formula & symmetry & functional & lattice constant a [Å] & cell parameter along the b axis [Å] & cell length c [Å] & calculated density [g/cm3] & average distance from each atom to its closest neighbor [Å] & shortest interatomic contact [Å] \\
\hline
ordered Hf$_{0.5}$Zr$_{0.5}$O$_2$ & Pmmn & DFT-PBEsol & 3.576 & 3.576 & 10.34 & 8.381 & 2.067 & 2.064 \\